Simulation summary

α-aluminum oxide (space group No. 167), defect pair of substitutional Ca on the Al site and substitutional F on the O site, charge +1, spin 1/2, about C1 symmetry, nucleus: O with 3 Al at 1.86 to 1.95 Å, 1 O at 2.12 Å and 1 Ca at 2.13 Å, 2.12 Å from the atom with the most spin
functional: HSE06 hybrid DFT
¹⁷O HFC principal value A_ii (lowest in magnitude): 1.75 MHz
¹⁷O HFC principal value A_ii (second largest in magnitude): 2.30 MHz
oxygen-17 hyperfine interaction tensor eigenvalue farthest from zero: -213 MHz
core correction A_1c to the ¹⁷O Fermi-contact hyperfine coupling: 59.8 MHz

carbon (space group No. 227), Tc on a lattice site, charge 0, spin 1/2, about D2d symmetry, nucleus: C with 4 C at 1.51 to 1.56 Å, 2.57 Å from the atom with the most spin, mean of 4 alike
functional: r²SCAN on HSE06 geometries
remark: in a test radical the isotropic part was over 25% off the all-electron value
A_iso(¹³C): 42.2 MHz
axial component b of the carbon-13 hyperfine tensor (A∥ = a + 2b): 3.17 MHz

hexagonal lanthana (space group No. 164), defect pair of substitutional Al on the La site and substitutional N on the O site, charge 0, spin 1/2, on the O site with 6 La at a mean 2.73 Å, about Cs symmetry, nucleus: La with 6 O at 2.38 to 2.75 Å and 1 N at 2.70 Å, 2.7 Å from the atom with the most spin, mean of 2 alike
functional: r²SCAN on HSE06 geometries
remark: this charge is never the stable one
N↑ − N↓ in the atom's Voronoi cell: -0.003 electrons

In-Ga-O in the amorphous phase (In:Ga at. ratio 1:2), In atom (bonded to 6 O; 3.88 Å from the defect) at an O vacancy (charge 0; the missing O was bonded to 1 In and 2 Ga; nearest metals Ga at 1.6 Å, In at 1.7 Å, Ga at 1.9 Å, Ga at 3.0 Å and Ga at 3.4 Å)
functional: LAK on r²SCAN geometries
remark: such values missed their lab check, which had only other elements; a learned potential made the glass
¹¹⁵In nuclear quadrupole coupling constant (C_Q): -253 MHz

amorphous Si40O70 cell representing SiOₓ at x = 1.75, reaction Si-O + HCl → Si-Cl + H-O of one molecule with one Si-O bond, single typical site: bond length 1.62 Å, Si under attack with 4 O neighbors, departing O with 2 Si neighbors and a bond angle of 127°
functional: r²SCAN on r²SCAN+rVV10 geometries
remark: the same calculation in r2SCAN+rVV10 missed its lab check on reaction energies; the glass is a bond-switching model
reaction energy ΔE referenced to the isolated molecule and the bare glass, negative if favorable: 1.44 eV

the reaction Al(CH3)2Cl* → Al(CH3)2* + Cl* on Al/Sc-terminated Al3Sc(111) precovered with 4.3 N(CH3)2 per nm², 1.16 nm² cell
functional: harmonic transition-state theory on RPBE//rev-vdW-DF2
remark: the surface itself rearranges; the layer rearranges into a higher form than its reference, and a lower one may exist; an adsorbed state may be short-lived; the barrier may be far too high, as the path may not begin at the reactant's lowest pose; a lower path, on which other bonds change too, may exist; may be too fast, as any rise to the separated fragments isn't counted; the reactant is unbound in this method, so this means little
log10(k_f/s⁻¹) at 200 °C: -6.2
log10(k_f/s⁻¹) at 300 °C: -3.0
log10(k_f/s⁻¹) at 400 °C: -0.8

a-Hf2Si2O5N2, one triplet O2 molecule, lowest-energy interstitial site of one cell, centre 2.42 Å from the nearest pristine host atom, shortest contact with the host O···Hf 2.28 Å, static configuration
functional: r²SCAN+rVV10
remark: a learned potential made the glass; the search can miss sites where the gas takes an electron or reacts; the gas is partly an ion, which semilocal DFT favours; some of the gas's spin passes to the glass
highest harmonic vibrational wavenumber of the guest in the rigid glass: 1200 1/cm
2nd highest harmonic eigenfrequency of the guest with the glass immobilised: 410 1/cm
3rd highest harmonic frequency of the guest (host atoms fixed): 300 1/cm
4th highest guest harmonic frequency in the frozen-host approximation: 230 1/cm
5th highest guest harmonic frequency in the frozen-host approximation: 210 1/cm
6th highest guest harmonic frequency in the frozen-host approximation: 170 1/cm

m-hafnia, defect pair of substitutional W on the Hf site and substitutional Zr on the Hf site, charge 0, spin 1, about C1 symmetry, nucleus: Zr with 7 O at 2.04 to 2.27 Å, part of the defect, 3.91 Å from the atom with the most spin
functional: HSE06 hybrid DFT
remark: hardly checked against measurements for such a metal; the isotropic part is numerically unsure by about 3 MHz; the isotropic part lacks core polarization
isotropic hyperfine parameter a for zirconium-91: 0.75 MHz

amorphous InGaZnO_x (In/Ga/Zn molar ratio 2/1/3), O atom (neighbours Ga at 1.91 Å (which has 4 O), Zn at 1.96 Å (4 O), Zn at 2.04 Å (4 O), Zn at 2.07 Å (4 O); 2.21 Å from the defect) at an O vacancy (charge +2; the missing O was bonded to 2 Ga and 2 Zn; nearest metals Ga at 2.1 Å, Zn at 2.2 Å, Zn at 2.4 Å, Ga at 2.4 Å and Zn at 3.2 Å)
functional: r2SCAN meta-GGA
remark: such values missed their lab check; a learned potential made the glass; the sign means little, as η is near 1
¹⁷O quadrupolar coupling constant C_Q: 2.37 MHz
EFG asymmetry parameter η: 0.98

added fluorine atom in amorphous W4N, in equilibrium with ideal F2(g), most favorable site 50% filled, mean across cells
functional: PBEsol on rescaled r²SCAN geometries
remark: not checked against measurements; a most stable site has a host atom moved to another place, and a lower one may have been missed; the glass itself settled at a site, which makes this unsure; a cell of the glass isn't fully settled; a learned potential made the glass
lg(p_gas/bar) at 25 °C: -60.1
lg(p_gas/bar) at 100 °C: -46.2
lg(p_gas/bar) at 400 °C: -21.8

Pt_3/1T-PtSe2 (monolayer), energetically preferred 3D or upright adsorption geometry
functional: r²SCAN+rVV10
minimum Pt-Pt interatomic distance in the cluster: 2.45 Å
distance to the nearest surface Se atom: 2.34 Å
sum of the Bader charges of the cluster atoms: -0.18 e
m_s of the cluster (Hirshfeld, net): 0.0 μ_B
cluster adhesion energy referenced to the unrelaxed gas-phase cluster in its supported shape (positive means bound): 3.81 eV

CuAu-I ordered InGaAs2, defect pair of substitutional Sn on the In site and a H interstitial, ordered model with indium and gallium on alternate (001) planes (actual alloy mostly disordered), defect charge 0
functional: r2SCAN meta-GGA
remark: such values missed their lab check, which had only other elements; one k-point can split like atoms by about 0.3 eV
In 3d binding energy shift relative to defect-free bulk in the initial-state approximation (single atom 3.0 Å from the defect centre): -0.04 eV
initial-state Ga 2p core-level binding-energy shift relative to the perfect crystal, averaged over 2 atoms 3.1 Å from the defect center: 0.01 eV
initial-state Ga 2p core-level binding-energy shift relative to the perfect crystal, averaged over 2 atoms 4.4 Å from the defect center: -0.01 eV
initial-state In 3d core-level binding-energy shift relative to the perfect crystal, averaged over 2 atoms 4.4 Å from the defect center: 0.04 eV